DFT results

We ran PBEsol on r2SCAN geometries on Bi on Ti's site in amorphous TiB2 (mean over sites) (remark: not checked against measurements; a learned potential made the glass; some hops differ from the host atom's; only 2 sites gave a value; sites were chosen for an easy hop of the host's atom) and found that its difference in vacancy-mediated diffusion activation energy from Ti self-diffusion, taken as barrier difference less vacancy binding energy is -0.78 eV.
We ran RPBE on r2SCAN geometries on substitutional Ga on the Ti site in amorphous Ti42Si8N50 (site average) (remark: not checked against measurements; a learned potential made the glass; other atoms move most in some hops; only 2 sites gave a value; sites were chosen for an easy hop of the host's atom) and found that its difference in vacancy-mediated diffusion activation energy from Ti self-diffusion, taken as barrier difference less vacancy binding energy is -0.32 eV.